α-cristobalite SiO2(101) with 4.9 single silanols per nm², reaction O-GaEt2* + NH3 → O-GaEt(NH2)* + C2H6 (co-reactant's ligand exchange; following O-H* + GaEt3 → O-GaEt2* + C2H6; the grafted Ga is bonded to one O and one OH of the surface), 1.63 nm² cell by r2SCAN+rVV10 (remark: this method missed its lab check on barriers) => energy barrier measured from the adsorbed state 1.15 eV, ΔE‡ measured from the infinitely separated reactants 0.15 eV, E_b,rev referenced to the adsorbed products 0.85 eV
otherwise H-covered Si(001)-(2×1) with SB steps (rebonded), reaction Si2H6(g) → SiH3* + SiH3* (dissociative adsorption) at two neighbouring rebonded atoms at a step's foot (bare Si and bare Si), 4.73 nm² simulation cell by RPBE//r2SCAN+rVV10 (remark: r2SCAN+rVV10 missed its lab check on barriers) => energy barrier measured from the adsorbed state 0.27 eV, ΔE‡ measured from the infinitely separated reactants 0.48 eV, reverse barrier 2.60 eV, maximum uphill energy along the reaction pathway, from any state to any later one 0.48 eV